Simulation summary

transition-state theory on rev-vdW-DF2//r2SCAN+rVV10 run on clean (100) surface of TiN, TiCl4 adsorbed, 1.16 nm² cell (remark: not checked against measurements) finished: activation energy of non-dissociative desorption at 250 °C (Arrhenius) = 3.73 eV, log10 of the rate coefficient for molecular desorption in s⁻¹ at 150 °C = -25.9, log10 of the rate coefficient for molecular desorption in s⁻¹ at 250 °C = -17.4, log10 of the rate coefficient for molecular desorption in s⁻¹ at 350 °C = -11.7, log10 of the rate coefficient for molecular desorption in s⁻¹ at 450 °C = -7.5
rev-vdW-DF2 run on sublimation of crystalline Be(BH4)2 as intact molecules, chain structure, space group I41cd, 8 formula units per primitive cell (remark: this method missed its lab check on differences between like compounds; this functional's sublimation energies depend on the pseudopotentials) finished: static energy of sublimation ΔE_sub, phonons and molecular vibrations excluded = 82.2 kJ mol⁻¹, ΔH_sub(298 K) = 75.9 kJ mol⁻¹
r2SCAN run on copper (space group Fm-3m), in uniaxial strain normal to (110), lateral lattice held (remark: past the first instability in r2SCAN) finished: stored elastic energy at 33% elongation = 400.1 meV per atom, stored elastic energy at 36% elongation = 447.7 meV per atom, stored elastic energy at 39% elongation = 495.6 meV per atom, stored elastic energy at 42% elongation = 543.3 meV per atom, stored elastic energy at 45% elongation = 591.2 meV per atom, stored elastic energy at 48% elongation = 639.0 meV per atom
PBE0-D3(BJ) run on the gas-phase reaction SiCl2(NH3) → SiCl2 + NH3 (remark: not checked against measurements) finished: bond-breaking enthalpy at 298 K = 94.8 kJ mol⁻¹, molar reaction entropy Δ_rS_m at 298 K and 1 bar = 139 J/(mol K)
r2SCAN-D4/SMD//B3LYP-D4 run on cleavage of the Si–H bond in the SiGe cluster model Si(GeH3)(OH)2-H by aqueous F⁻, 3 further explicit waters, etchant at 1 mol/L, associative path (remark: this method missed its lab check) finished: Gibbs free energy of the reactant complex relative to the separated reactants at 25 °C = 6.4 kJ mol⁻¹, Gibbs free energy of the first transition state (Si-F bond formation) relative to the separated reactants at 25 °C = 29.6 kJ mol⁻¹, ΔG of the first intermediate (adduct) vs. separated reactants at 25 °C = 19.9 kJ mol⁻¹, Gibbs energy at 25 °C of the second transition state, where the silicon–hydrogen bond breaks, referenced to infinitely separated reactants = 52.9 kJ mol⁻¹, ΔG of the second intermediate vs. separated reactants (bond broken, new group bound to the center, 25 °C) = 37.1 kJ mol⁻¹, Gibbs free energy of TS3 (H transfer) relative to the separated reactants at 25 °C = 54.6 kJ mol⁻¹
HSE06 (partly with r2SCAN force constants) + T-matrix and Boltzmann transport run on c-elemental silicon, copper substitutional, charge -1, no free-carrier scattering, 1e20 defects/cm³ (remark: the same calculation in r2SCAN missed its lab check on dopants that give free carriers; rough, as its electronic state depends on the k-points; the force constants are rough) finished: decrease in the lattice contribution to the thermal conductivity at 300 K = 70 %, increase in inverse thermal conductivity at 300 K = 13 m K/kW
PBEsol on r2SCAN geometries run on scandium trialuminide (space group Pm-3m), molybdenum substituting for scandium (remark: not checked against measurements) finished: Mo impurity formation energy, referenced to bulk Mo and bulk Sc = 1.68 eV
r2SCAN-D4//PBE0-D3(BJ) run on the gas-phase reaction W(tBu)F5 → WF5 + tBu finished: bond-breaking enthalpy at 298 K = 178.5 kJ mol⁻¹
transition-state theory on r2SCAN+rVV10 run on amorphous MoO3 slab with a surface OH density of 4.1 per nm², modeling the native oxide on molybdenum, reaction O-H* + MoCl5 → O-MoCl4* + HCl at a full inhibitor layer of butanethiol (bound by BuSH + OH* → C4H9S* + H2O; 4.1 per nm²), less one molecule per cell,, 1.46 nm² cell, gas at 10 Pa (remark: not checked against measurements; from a constrained structure, not a true saddle; one patch of a glass that a learned potential made; the products lie above the transition state; with estimated vibrations) finished: log10(r_net / s⁻¹) per site at 250 °C, competing reactions neglected = 3.2, log10(r_net / s⁻¹) per site at 400 °C, competing reactions neglected = 2.4, log10(r_net / s⁻¹) per site at 550 °C, competing reactions neglected = 1.9
transition-state theory on optB88-vdW//r2SCAN+rVV10 run on Mo (110), bare, reaction Mo(CO)6 → Mo(CO)5* + CO* at a full inhibitor layer of pivalic acid (bound by tBuCOOH → C5H9O* + O* + ½ H2; 2.6 per nm²), 1.54 nm² cell, gas at 10 Pa (remark: not checked against measurements; with estimated vibrations) finished: log10(r_net / s⁻¹) per site at 150 °C, competing reactions neglected = -28.9, log10(r_net / s⁻¹) per site at 250 °C, competing reactions neglected = -24.1, log10(r_net / s⁻¹) per site at 350 °C, competing reactions neglected = -20.8
B2GP-PLYP-D3(BJ)//ωB97X-D3(BJ) run on gaseous ZrO, name: zirconium monoxide (remark: not checked against measurements; a ground state's spin is unsure; not a one-electron transition, so may not be a spectrum's first strong band) finished: vertical IE = 6.75 eV
scalar-relativistic MP2 run on pair of neutral Be and Xe atoms in vacuum, lowest electronic state found, relative to the separate atoms (remark: not checked against measurements; less sure, as one determinant describes the pair poorly) finished: pair potential V(r) at r = 0.5 Å = 513.0 eV
r2SCAN+rVV10 run on Si32P4O74 model of phosphosilicate glass with one phosphorus atom per eight silicon atoms, reaction Si-O + HBr → Si-Br + H-O of one molecule with one Si-O bond, at one 1.61 Å bond picked as typical, with the attacked Si bonded to 4 O, and the leaving O to 2 Si at an angle of 162° to the bond, at the transition state (remark: the glass is a bond-switching model; the attacked bond doesn't fully break) finished: imaginary frequency (rest of the glass fixed) = 241 cm⁻¹, distance between the attacked Si and the leaving O = 1.95 Å, interatomic distance from the attacked Si center to the Br of the reacting molecule = 2.45 Å, interatomic distance between the reacting molecule's Br and the migrating H = 3.31 Å, internuclear distance r from the migrating H to the leaving-group O = 0.98 Å
HSE06 ΔSCF on r2SCAN geometries run on α-quartz silicon dioxide (space group P3_221), tin substituting for silicon next to fluorine at an interstitial site, charge -1, atom: F with 1 Sn at 1.99 Å and 2 O at 2.47 to 2.57 Å, part of the defect (remark: such values missed their lab check, which had only other elements) finished: F 1s BE shift referenced to the fluorine-on-oxygen defect with charge +1 = -7.61 eV
r2SCAN+rVV10 run on 4-layer WSe2 slab in the AbA CaC AcA CaC stacking configuration, sites lettered from the bottom, anions in capitals finished: interlayer spacing between layers 1 and 2 from the bottom (nearest atomic planes) = 3.273 Å, interlayer spacing between layers 2 and 3 from the bottom (nearest atomic planes) = 3.256 Å, interlayer spacing between layers 3 and 4 from the bottom (nearest atomic planes) = 3.260 Å
optB88-vdW//rev-vdW-DF2 run on Pt(CH3)(CO)2 adsorbed on Si-terminated PtSi(011) (axes b < a < c) (remark: the same calculation in rev-vdW-DF2 missed its lab check) finished: formation energy referenced to solid Pt and gas-phase CH4, H2O and H2 = 3.85 eV
ωB97X-D3(BJ) run on gaseous TiCl2(NMe2)2⁻, doublet, anion of: dichlorobis(dimethylamido)titanium finished: ZPE = 4.484 eV
r2SCAN ΔSCF on r2SCAN+rVV10 geometries run on bare Co(0001), surface Co atom (bonded to H and 9 Co; level with the adsorbate-free surface's top heavy atom; one of 3 alike) beside reacted EtSH (split into C2H5S (on Co) and H (on Co)), coverage 1.19 per nm² (remark: its lab check passed, but had no case like this; other products may be lower; about the mean of a spin-split line) finished: cobalt 2p3/2 core-electron binding energy shift (ΔCEBE) from the same level in the substrate = -0.10 eV, Co 2p3/2 CLS in the initial-state approximation, relative to the substrate peak = -0.10 eV, final-state contribution to the Co 2p3/2 core-level shift relative to the substrate peak = 0.00 eV
r2SCAN run on excess hydrogen atom in a-WN, in one cell, at the most stable site, with nearby atoms N 1.03, N 2.32, N 2.38 Å away (remark: a learned potential made the glass) finished: net Bader charge of the hydrogen atom = 0.43 e, approximate partial volume of H = 0.9 Å³, max. host atom displacement (N moves most) = 0.27 Å
HISS run on interstitial H near the interface of SiO2 on 4H-SiC(1-100), 2.9 Å into the 4H-SiC from interface 1, bonded to 1 C + 1 Si at charge +1, bonded to 3 Si at charge -1 (remark: one site in one model; shallow levels aren't counted; its depth differs with its charge) finished: stable charge state in the p-type limit (EF at the top of the 4H-SiC valence band) = 1 e, equilibrium defect charge with EF aligned to the bottom of the conduction band of 4H-SiC = -1 e
B2GP-PLYP-D3(BJ)//ωB97X-D3(BJ) run on gaseous GaH(AsH3), name: (arsine)hydridogallium (remark: not checked against measurements) finished: vertical IE = 7.74 eV, adiabatic ionization energy (AIE) = 7.31 eV, vertical electron affinity = 0.07 eV, EA_adiab = 0.18 eV, anion VDE = 0.28 eV
LAK with a full core hole on r2SCAN geometries run on In-Ga-Zn oxide (amorphous, 10:1:1 metal atomic ratio), O atom (neighbours In at 2.16 Å (which has 5 O), In at 2.18 Å (5 O), In at 2.29 Å (6 O), In at 2.32 Å (7 O)), defect-free, quenched sample 2, 1 eV broadening, energy scale calibrated to ZnO's measured peak (remark: not checked against measurements; a learned potential made the glass) finished: O K-edge σ_abs at peak 1 of 2 = 1.39 Mb, oxygen K-edge photoabsorption cross section at peak 2 of 2 = 0.73 Mb
ωB97X-D3(BJ) run on gaseous MnH2⁻, quintet, anion of: manganese dihydride finished: q_Hirshfeld(Mn) = -0.44 e, Hirshfeld net atomic charge on each hydrogen = -0.28 e, Mn Hirshfeld spin population = 4.01, unpaired spin population on each hydrogen from Hirshfeld analysis = -0.01
r2SCAN ΔSCF on r2SCAN+rVV10 geometries run on O-covered Ir(111) (0.25 ML, fcc sites, 2×2), surface Ir atom (bonded to 9 Ir, and to Cl of the adsorbate; 1.2 Å below the adsorbate-free surface's top heavy atom) beside intact adsorbed SiCl4, coverage 0.98 per nm² (remark: its lab check passed, but had no case like this; at best metastable, as a reacted form is lower) finished: iridium 4f7/2 electron binding energy below the Fermi level after calibration against a single experimental peak = 60.21 eV, iridium 4f7/2 core-electron binding energy shift (ΔCEBE) from the same level in the substrate = -0.60 eV, Ir 4f7/2 CLS in the initial-state approximation, relative to the substrate peak = -0.58 eV, final-state contribution to the Ir 4f7/2 core-level shift relative to the substrate peak = -0.02 eV